DFT results

wet-chemical Ge-Si bond oxidation in native-oxide-capped SiGe (cluster model Ge(OSiH$_3$)(SiH$_3$)$_2$-SiH$_3$) by aqueous HO$_2$⁻, 1 M etchant, +3 explicit H2O, multi-step oxidation
functional: ωB97M-V/SMD//B3LYP-D4
remark: this method missed its lab check
relative electronic energy of the pre-reactive complex (separated reactants set to zero): -34.9 kJ/mol
electronic energy of the first intermediate (adduct) relative to the separated reactants: -58.5 kJ/mol
electronic energy of the second transition state relative to the separated reactants (Si-O forms and Ge-O breaks): -46.9 kJ/mol
electronic energy of the second intermediate relative to the separated reactants (with the bond whole): -71.3 kJ/mol
electronic energy of the third transition state relative to the separated reactants (Ge-O forms, Ge-Si breaks, O-O breaks and H transfer): -46.5 kJ/mol
electronic energy of the post-reaction complex with respect to the separated reactants: -505.9 kJ/mol

aqueous cleavage of the Si-Ge bond of Si(OSiH3)2(GeH3)-GeH3 (a cluster model of SiGe under its native oxide) by HF, 3 added explicit waters, c(etchant) = 1 mol/L, along the associative path
functional: ωB97M-V/SMD//B3LYP-D4
remark: this method missed its lab check
relative electronic energy of the pre-reactive complex (separated reactants set to zero): -28.0 kJ/mol
ΔE$_{el}$(separated reactants → TS1, Si–F formation + 2 H transfers): -9.4 kJ/mol
electronic energy of the first intermediate (adduct) relative to the separated reactants: -20.4 kJ/mol
electronic energy change from the isolated reactants to transition state 2 (Si-Ge bond dissociation): 1.8 kJ/mol
INT2 electronic energy relative to infinitely separated reactants (bond broken, new substituent on the central atom): -21.9 kJ/mol
electronic energy change from the separated reactants to transition state 3 (hydrogen transfer): -20.3 kJ/mol

cleavage of the Si–O bond by aqueous OH⁻ in the Si(OH)$_2$F-OSi(OH)$_3$ cluster model of SiO$_2$, 4 added explicit waters, c(etchant) = 1 mol/L, along the associative path
functional: ωB97M-V/SMD//B3LYP-D4
remark: this method missed its lab check
relative electronic energy of the pre-reactive complex (separated reactants set to zero): -130.2 kJ/mol
E$_{el}$(TS1) − E$_{el}$(separated reactants) for Si–O bond formation with H transfer: -92.2 kJ/mol
electronic energy change on forming the intermediate adduct from the isolated reactants: -133.2 kJ/mol
electronic energy change from the isolated reactants to transition state 2 (Si-O bond dissociation): -94.8 kJ/mol
electronic energy of the post-reaction complex with respect to the separated reactants: -111.7 kJ/mol

Si(NH$_2$)-NH + F⁻ reaction (aq, Si–N cleavage, corner site of the Si$_4$(NH)$_6$ cage model of silicon nitride, other corners bearing H), 3 added explicit waters, c(etchant) = 1 mol/L, along the associative path
functional: ωB97M-V/SMD//B3LYP-D4
remark: this method missed its lab check
relative electronic energy of the pre-reactive complex (separated reactants set to zero): -51.0 kJ/mol
ΔE‡_el (separated reactants → TS1, Si-F bond formation): -24.7 kJ/mol
electronic energy of the first intermediate (adduct) relative to the separated reactants: -45.0 kJ/mol
electronic energy of TS2 (H transfer) relative to the separated reactants: -19.2 kJ/mol
ΔE$_{el}$(separated reactants → adduct IM2): -32.9 kJ/mol
relative electronic energy of intermediate 3 (adduct, separated reactants as zero): -33.5 kJ/mol

rupture of the silicon–oxygen bond of the low-k organosilicate model compound Si(CH$_3$)$_2$F-OSiH$_3$ by HF in an aqueous medium, 3 added explicit waters, c(etchant) = 1 mol/L, along the associative path
functional: ωB97M-V/SMD//B3LYP-D4
remark: this method missed its lab check
relative electronic energy of the pre-reactive complex (separated reactants set to zero): -21.0 kJ/mol
ΔE$_{el}$(separated reactants → TS1, Si–F formation + 2 H transfers): 8.7 kJ/mol
electronic energy change on forming the intermediate adduct from the isolated reactants: 2.9 kJ/mol
electronic energy of TS2 (Si-O bond cleavage and H transfer) relative to the separated reactants: 17.6 kJ/mol
electronic energy of the post-reaction complex with respect to the separated reactants: -29.8 kJ/mol

the aqueous cleavage of the Sn-O bond of Sn(OH)3-OSn(OH)3 (a cluster model of SnO2) by HF, 2 further explicit waters, etchant at 1 mol/L, a path on which the metal first binds the new group
functional: ωB97M-V/SMD//B3LYP-D4
remark: this method missed its lab check; includes the metal's uptake of water; the metal may hold too few waters; forms with a further bridge, which can be much lower, were left out
relative electronic energy of the pre-reactive complex (separated reactants set to zero): -105.3 kJ/mol
E$_{el}$(TS1) − E$_{el}$(separated reactants) for Sn–F bond formation with H transfer: -99.9 kJ/mol
electronic energy of the pre-cleavage intermediate bearing a new non-water ligand on the metal, referenced to the free reactants: -172.5 kJ/mol
electronic energy change from the isolated reactants to transition state 2 (Sn-O bond dissociation): -129.8 kJ/mol
electronic energy of the post-reaction complex with respect to the separated reactants: -133.5 kJ/mol

aqueous cleavage of the Ge-Si bond of GeH-Si at a corner of a ten-atom cage cut from silicon and capped with H, as on a (111) face, with Si elsewhere (a cluster model of SiGe) by water, 3 additional explicit water molecules, pure water, direct pathway without an adduct
functional: ωB97M-V/SMD//B3LYP-D4
remark: this method missed its lab check
relative electronic energy of the pre-reactive complex (separated reactants set to zero): -24.0 kJ/mol
electronic energy of the first transition state relative to the separated reactants (Ge-O forms and Ge-Si breaks): 151.4 kJ/mol
intermediate's electronic energy (after bond scission and attachment of a new group to the center) referenced to the reactants at infinite separation: 144.6 kJ/mol
electronic energy of TS2 (H transfer) relative to the separated reactants: 138.8 kJ/mol
electronic energy of the post-reaction complex with respect to the separated reactants: 4.9 kJ/mol

aqueous cleavage of the Si-O bond of Si(CH3)3-OSi(OH)3 (a cluster model of a silylated oxide or low-k film) by water, 3 additional explicit water molecules, pure water, direct pathway without an adduct
functional: ωB97M-V/SMD//B3LYP-D4
remark: this method missed its lab check
relative electronic energy of the pre-reactive complex (separated reactants set to zero): -45.0 kJ/mol
electronic energy of the transition state relative to the separated reactants (Si-O forms, Si-O breaks and 3 H transfers): 91.8 kJ/mol
electronic energy of the post-reaction complex with respect to the separated reactants: -29.4 kJ/mol

oxidation of the Ge–H bond in the SiGe cluster model Ge(SiH$_3$)$_2$F–H by H$_2$O$_2$ in aqueous solution, 1 M etchant, +3 explicit H2O, multi-step oxidation
functional: ωB97M-V/SMD//B3LYP-D4
remark: this method missed its lab check
relative electronic energy of the pre-reactive complex (separated reactants set to zero): -31.9 kJ/mol
ΔE$_{el}$(separated reactants → TS1, Ge–O formation + 2 H transfers): 18.8 kJ/mol
electronic energy change on forming the intermediate adduct from the isolated reactants: 11.4 kJ/mol
electronic energy of the post-reaction complex with respect to the separated reactants: -416.6 kJ/mol

Mo–O bond cleavage in MoO$_2$(OH)-OMoO$_2$OH (a cluster model of MoO$_3$) by H$_3$PO$_4$ in aqueous solution, 3 additional explicit H₂O, etchant at 1 mol L⁻¹, path starting with binding of the new group at the metal center
functional: ωB97M-V/SMD//B3LYP-D4
remark: this method missed its lab check; includes the metal's uptake of water; the metal may hold too few waters; forms with a further bridge, which can be much lower, were left out
relative electronic energy of the pre-reactive complex (separated reactants set to zero): -68.1 kJ/mol
ΔE‡_el (separated reactants → TS1, Mo-O bond formation): -46.8 kJ/mol
electronic energy of the pre-cleavage intermediate bearing a new non-water ligand on the metal, referenced to the free reactants: -63.1 kJ/mol
electronic energy change from the isolated reactants to transition state 2 (Mo-O bond dissociation): -38.5 kJ/mol
electronic energy of the post-reaction complex with respect to the separated reactants: -51.3 kJ/mol

cleavage of the Sn–O bond by aqueous OH⁻ in the Sn(OH)$_3$-OSn(OH)$_3$ cluster model of SnO$_2$, hydrolysis in 1 M etchant with 6 extra explicit solvent waters
functional: ωB97M-V/SMD//B3LYP-D4
remark: this method missed its lab check; includes the metal's uptake of water; the metal may hold too few waters; forms with a further bridge, which can be much lower, were left out
relative electronic energy of the pre-reactive complex (separated reactants set to zero): -264.1 kJ/mol
ΔE‡ for Sn–O cleavage relative to separated reactants: -213.7 kJ/mol
electronic energy of the post-reaction complex with respect to the separated reactants: -215.4 kJ/mol